Computed values

[PBEsol] orthorhombic WMn₂B₄ (Immm), (010) in-plane biaxial strain of +4.5%: maximum first-shell bond length around tungsten = 2.465 Å, lattice strain perpendicular to the (010) planes = -2.952 %
[r²SCAN] orthorhombic WGeO₄ (Pnna), (001) in-plane biaxial strain of +2%: maximum first-shell bond length around tungsten = 2.104 Å, lattice strain perpendicular to the (001) planes = -1.313 %
[HSE06] orthorhombic tungsten trioxide (WO₃) (Pbcn), +1.2% axial strain in the [001] direction: maximum first-shell bond length around tungsten = 2.170 Å
[r²SCAN+D3(BJ)] orthorhombic TaW₃Se₈ (Pmm2), (010) in-plane biaxial strain of +0.8%: maximum first-shell bond length around tungsten = 2.546 Å, lattice strain perpendicular to the (010) planes = -0.332 %